Calculated properties

the gas-phase ion-pair formation e⁻ + Ta(NtBu)(NH2) → Ta(NtBu)⁺ + NH2⁻ + e⁻ by r²SCAN-D4//ωB97X-D3(BJ) (remark: not checked against measurements; a ground state's spin is unsure) → thermochemical threshold energy at 0 K 10.26 eV
Zn-doped rutile TiO2 with 1 Zn replacing Ti and 2 interstitial H per 8 formula units, minimum-energy arrangement among those tried, cell and ions relaxed to zero stress, Cm, a ≤ b along the undistorted rutile axes, single-domain state, fixed cell, 0 K by r²SCAN+rVV10 with PBEsol's Born charges and ε∞ (remark: this method missed its lab check; undoped rutile TiO2 comes out much too soft) → permittivity between fields of ±1 MV/cm (along c) 87.6, polarization induced by 1 MV/cm (along c) 7.66 μC/cm², energy density stored at 1 MV/cm (along c) 3.80 J/cm³